{"formula": "Ta2O5 (tantalum oxide)", "sg": "No. 65", "case": "+1.5% shear strain between [010] and [100]", "xc": "DFT (LDA)", "remark": "doubtful", "hole effective mass (harmonic mean over directions) [m_0]": 2.012}
{"formula": "Ge1 O2 Zn1", "sg": "No. 129", "case": "on the lattice of SnGeO2", "xc": "DFT (LDA)", "hole effective mass (harmonic mean over directions) [m_0]": 0.993}